Calculated properties

We ran LDA on Si incorporated on the S sublattice in gallium(II) sulfide [R-3m, No. 166] (site fraction 1/14) (remark: doubtful: it includes the strain energy of another functional's geometry) and found that its substitution energy is 3.34 eV.
We ran r²SCAN on a neutral In vacancy in Sr$_3$Pd$_7$In$_2$ [C2/m, No. 12] (36-site supercell) and found that its density of states within about 0.4 eV of the Fermi level is 0.397 states/eV per atom.
We ran vdW-DF2 on Al$_8$P$_5$Bi$_3$ [Pm, No. 6] (remark: doubtful: it includes the strain energy of another functional's geometry) and found that its formation energy is -0.45 eV per atom.
When a (001) thin film of BiAlO$_3$ (~10 Å thick, indexed on the ordered crystal's axes) is calculated with r²SCAN, the ionization energy is 6.01 eV.
When neutral interstitial S in Ca$_2$SnS$_4$ [Ama2, No. 40] (28-site supercell) is calculated with HSE, the largest shift of a host atom is 0.956 Å.
When Ti$_2$FeCoSb$_2$ [R3m, No. 160] is calculated with PET-OMat-S (machine-learned potential), the bulk modulus is 125 GPa.
We ran LDA on InGaO$_2$ [R-3m, No. 166] (remark: doubtful: it includes the strain energy of another functional's geometry) and found that its formation energy is -1.68 eV per atom.
We ran HSE12s on Co4PtNi [P6/mmm] (remark: doubtful: the cells may be in different spin or electronic states, so their differences needn't come from the stated change) and found that its magnetic moment is 1.60 μB per atom.
We ran r²SCAN+D3(BJ) on Cl substituting for Se (site 3 of 6) in In5Ga3Te2Se6 [P1] (1 in 12) and found that its lattice constant a is 4.021 Å, its lattice constant b is 8.768 Å, its lattice constant c is 13.78 Å, its mean distance from the doped site to its 3 nearest neighbours is 2.666 Å and its change in volume per atom is 0.277 %.
When Pb incorporated on the Al sublattice (next to 6 Al, 2 Fe and 4 La) in LaFeAl$_4$ [Pmma, No. 51] (site fraction 1/16) is calculated with r²SCAN, the lattice constant a is 7.756 Å, the lattice constant b is 4.088 Å, the lattice constant c is 7.063 Å, the mean distance from the doped site to its 12 nearest neighbours is 3.080 Å and the change in volume per atom is 2.105 %.
We ran r²SCAN on the (010) surface of Ba2SrTaO6 [C2/m] (12.1 Å film) and found that its density of states within about 0.2 eV of the Fermi level is 1.022 states/eV per atom.
When Ta incorporated on the Ti sublattice in MgTiPd [P4/nmm, No. 129] (site fraction 1/8) is calculated with r²SCAN, the lattice constant a is 3.163 Å, the lattice constant c is 10.09 Å, the mean distance from the doped site to its 14 nearest neighbours is 2.944 Å and the change in volume per atom is 0.371 %.
When Hf substituting for Al in AlSb [F-43m] (1 in 27) is calculated with DSH, the theoretical widest gap near the Fermi level is 0.889 eV, the net spin moment of the cell is 1 μB and the largest spin moment on one atom is 0.505 μB. In the lab, undoped AlSb (F-43m) shows a band gap of 1.6 eV (300 K).
We ran MACE-MPA-0 (machine-learned potential) on a neutral Ti vacancy (site 3 of 3) in Ti$_4$Mo$_3$Al$_9$ [P4/mmm, No. 123] (vs. pure elements, 32 atoms/cell) and found that its formation energy is 1.70 eV.
We ran r²SCAN+rVV10 on a (11-20)-oriented SrIn$_2$SnO$_6$ surface [R-3, No. 148] (11.1 Å thick film) and found that its electron affinity is 4.43 eV.
We ran HSE on CsBiSSe [R3m, No. 160] and found that its theoretical band gap is 1.75 eV.